First-principles data

| formula | system | theory | remark | mean Bader charge on the bonded Si neighbors before the kick [e] |
|---|---|---|---|---|
| p(2×2)-reconstructed Si(100) slab (initially adsorbate-free, tilted dimers) with HCl added at an areal density of 0.8 nm⁻² | recoil ejection of H from the surface, outward normal impulse on the hydrogen atom, bound to 1 surface silicon atom and recessed 0.49 Å from the highest atom, 1.18 nm² simulation cell at 0 K | r²SCAN | Bader's method divides the host's own bonds unreliably | 0.76 |